Simulation summary

TaTiSbO6 (space group No. 2) was studied in Meep, on r2SCAN with the gap of HSE06, where its efficiency of a flat lens's zone at 365 nm equals 89.7 %.
Within r2SCAN, from the Fermi surface, Y2B3 (space group No. 63) is found to have a mean plasma frequency of 3.38 eV.
Within r2SCAN+rVV10, Sn2Se3 (space group P-3m1) is found to have a calculated band gap of 0.00 eV.
Within r2SCAN+rVV10, the ordered SnTe0.25S0.75 (001) surface (space group No. 2) is found to have an ionization potential of 4.37 eV.
Within DFT-r2SCAN, TaNiO4 (space group No. 13) is found to have a formation energy of -2.18 eV per atom.
cubic Tl2O3 was studied in r2SCAN+rVV10, where its net magnetic moment equals 0.00 μB per atom.
defect chalcopyrite Ga2ZnTe4 (space group No. 82) (temperature: 300) was studied in Boltzmann equation in PET-MAD, on a structure that the potential relaxed and DFT didn't, where its share of the lattice thermal conductivity that is tunnelling between modes at 300 K by the Boltzmann equation in a learned potential equals 0.68 %, its share of the heat-carrying phonons' scattering that is by four-phonon collisions at 300 K by the Boltzmann equation in a learned potential equals 7.5 %, its free path beyond which half of the heat is carried at 300 K by the Boltzmann equation in a learned potential equals 100.1 nm, its lattice thermal conductivity along a at 300 K by the Boltzmann equation in a learned potential equals 5.77 W/(m K), its lattice thermal conductivity along b at 300 K by the Boltzmann equation in a learned potential equals 5.77 W/(m K) and its lattice thermal conductivity along c at 300 K by the Boltzmann equation in a learned potential equals 6.82 W/(m K).
Within DFT-r2SCAN, the (011) surface of Ca2AlPN4 (space group Pmmn) is found to have a surface energy of 1.18 J/m².
Pr3NiSn7 (space group Amm2) was studied in DFT-r2SCAN, where its bulk modulus equals 66 GPa.
Within r2SCAN with the gap of HSE06, with independent particles, Sc2GeTe4 (space group No. 12) is found to have a film's extinction coefficient k at 193 nm of 1.66 and a film's refractive index n at 193 nm of 1.14.
Ta3GeC (space group No. 63) was studied in the bands' velocities (r2SCAN, with PBEsol's spin-orbit correction), where its plasma energy in r2SCAN, with any correction for spin-orbit coupling equals 3.33 eV.
Within Boltzmann equation in r2SCAN, GdLaO2 (space group No. 166) is found to have a share of the lattice thermal conductivity that is tunnelling between modes at 300 K by the Boltzmann equation in r2SCAN of 0.23 % and a mean width of the phonons, as a share of their frequency, at 300 K by the Boltzmann equation in r2SCAN of 0.57 %.
Within DFT-r2SCAN, Hf3Ca2O8 (space group No. 12) is found to have a volume of 14.1 Å³ per atom.
Within r2SCAN+U, Li4Ni3Ti3Sb2O16 (space group C2/m) is found to have a net magnetic moment of 0.00 μB per atom.
Sc2C3N6 (space group No. 167) was studied in Boltzmann equation in r2SCAN, where its share of the lattice thermal conductivity that is tunnelling between modes at 300 K by the Boltzmann equation in r2SCAN equals 9.97 %, its ratio of the lattice thermal conductivity in r2SCAN at 300 K in the best direction to that in the worst equals 1.56, its lattice thermal conductivity in r2SCAN at 300 K in the worst direction equals 4.11 W/(m K), its mean width of the phonons, as a share of their frequency, in r2SCAN at 300 K equals 2.2 % and its mean lattice thermal conductivity at 300 K by the Boltzmann equation in r2SCAN equals 4.89 W/(m K).
the GaLa3O6 (221) surface (space group No. 36) was studied in DFT-r2SCAN, where its surface energy equals 0.97 J/m².
Within DFT-HSE06, Ga4GeSb2Te (space group No. 82) is found to have a calculated band gap of 0.99 eV.
Within strained cells' levels (r2SCAN, without spin-orbit coupling), CuBaSiTe3 (space group No. 7) is found to have an electrons' deformation potential of 1.4 eV.
Within Meep, on r2SCAN, Tl2Pr (space group No. 65) (gap: HSE06) is found to have a mask's difference in best focus between two pitches of 16.2 nm and a contrast of the mask's dense lines of 93.4 %.
Within DFT-r2SCAN, Ba2Cu2ZrS5 (space group C2/m) is found to have a formation energy of -1.68 eV per atom.
Within DFT-r2SCAN, the AlHf3C (001) surface (space group No. 63) is found to have a surface energy of 2.14 J/m².
Bi3Sn3Zr10 (space group No. 189) was studied in r2SCAN+rVV10, for the best-conducting or the mean polarisation (remark: above a zero of ε1 at 1.21 eV that is too damped to count), where its energy of the lowest plasmon for the best-conducting or the mean polarisation equals 16.72 eV.
Within r2SCAN, without spin-orbit coupling, averaged at 300 K, over all directions, BaTe3O7 (space group No. 14) is found to have a mean hole mass of 15.17 mₑ.
SnBeAg2S4 (space group No. 121) was studied in strained cells' levels (r2SCAN, without spin-orbit coupling), where its electrons' deformation potential equals 3.8 eV.
Within DFT-r2SCAN, Cr5B3 (space group No. 140) is found to have a density of 6.73 g/cm³, an energy above competing phases of 39 meV/atom, a cohesive energy of 4.78 eV/atom and a states at Fermi level of 0.70 per eV per atom.
Within DFT-r2SCAN, Ti4La4BaO15 (space group No. 158) is found to have a formation energy of -3.60 eV per atom.
IrHf3N (space group No. 63) was studied in DFT-r2SCAN, where its net magnetic moment equals 0.00 μB per atom.
Within r2SCAN+rVV10, quasi-harmonic to first order, ZrOTe (space group No. 129) is found to have a mean linear thermal expansion at 300 K by r2SCAN of 11.0 10⁻⁶/K, a mean linear thermal expansion from 300 to 1000 K by r2SCAN of 11.6 10⁻⁶/K, a mean Grüneisen parameter at 300 K by r2SCAN of 0.68, a thermal pressure coefficient at 300 K by r2SCAN of 1.23 MPa/K, a thermal expansion along a at 300 K by r2SCAN of 9.0 10⁻⁶/K and a thermal expansion along b at 300 K by r2SCAN of 9.0 10⁻⁶/K.
olivine-type SnMg2Se4 was studied in DFT-r2SCAN, where its net magnetic moment equals 0.00 μB per atom.
Pd3Rb2S4 (space group No. 70) was studied in r2SCAN+rVV10, where its volume equals 24.0 Å³ per atom.
Bi2NiO6 (space group P42/mnm) (double counting: following, kelvin: 600, wavelength: 365) was studied in r2SCAN+DMFT at 600 K with a U on the anions (remark: as a metal, which may be false), where its paramagnet's gap in DMFT's optics equals 0.0 eV.
Within DFT-PBEsol, VScSi (space group No. 129) is found to have a formation energy of -0.68 eV per atom.